First-principles data

DFT (PBEsol) gives Co2C (space group Pbcn) an elastic Debye temperature θD of 560.5 K.

DFT (PBEsol) predicts that RhCu11 (space group C2/m) has an elastic Debye temperature θD of 365.2 K.

PET-MAD-S 1.6 (machine-learned potential) predicts that WRh3 (space group I4/mmm) has an elastic Debye temperature θD of 414.1 K.

DFT (r2SCAN) gives BePbN2 (space group I-42d) an elastic Debye temperature θD of 455.4 K.

DFT (r2SCAN) gives Mn5Au (space group P-62m) (remark: doubtful) an elastic Debye temperature θD of 301.4 K.

DFT (r2SCAN) gives SrLu2HfO6 (space group R-3) (on the lattice of SrLa2HfO6) an elastic Debye temperature θD of 365.5 K.

DFT (r2SCAN) gives V5Tl (space group Cmmm) an elastic Debye temperature θD of 409.8 K.

PET-OMat-S (machine-learned potential) gives anticotunnite Li2S an elastic Debye temperature θD of 441.0 K.

DFT (r2SCAN) gives In2Ge2O7 (space group C2/m) (at 9 GPa) an elastic Debye temperature θD of 435.1 K.

DFT (r2SCAN) gives LuAg5 (space group C2/m) an elastic Debye temperature θD of 202.4 K.

DFT (r2SCAN) predicts that Co3NP (space group Cmcm) has an elastic Debye temperature θD of 592.7 K.

DFT (PBEsol) predicts that Heusler MnRh2Si has an elastic Debye temperature θD of 296.6 K.